First-principles data

Mg3ZnO4 (magnesium zinc oxide) [P4/mmm, #123], under uniaxial strain of -3.6% in the [001] direction by DFT-PBE → cell length a 3.057 angstrom, c-axis length 8.230 angstrom, crystallographic density Dx 4.368 g cm⁻³, mean distance to the closest neighbouring atom 2.050 angstrom, shortest O–X distance (X in the first shell) 2.035 angstrom, longest O–X distance (X = first-shell neighbor) 2.162 angstrom
GeO6Si2 [C222, #21] by DFT-PBEsol → cell length a 5.140 angstrom, unit cell dimension b 9.043 angstrom, c-axis length 5.664 angstrom, crystallographic density Dx 2.836 g cm⁻³, mean distance to the closest neighbouring atom 1.629 angstrom, shortest Ge–X distance (X in the first shell) 1.733 angstrom
In2STe [Fmmm, #69], pressure: 4 GPa by DFT-PBEsol → cell length a 6.847 angstrom, unit cell dimension b 10.81 angstrom, c-axis length 10.67 angstrom, crystallographic density Dx 6.551 g cm⁻³, mean distance to the closest neighbouring atom 2.760 angstrom, shortest Te–X distance (X in the first shell) 2.797 angstrom
Co3Cu3Cd2N2 (cobalt copper cadmium nitride) [P-4m2, #115], +0.8% (001) biaxial strain by DFT-PBE → cell length a 3.929 angstrom, c-axis length 7.795 angstrom, crystallographic density Dx 8.559 g cm⁻³, mean distance to the closest neighbouring atom 2.105 angstrom, shortest Co–X distance (X in the first shell) 1.888 angstrom, longest Co–X distance (X = first-shell neighbor) 1.965 angstrom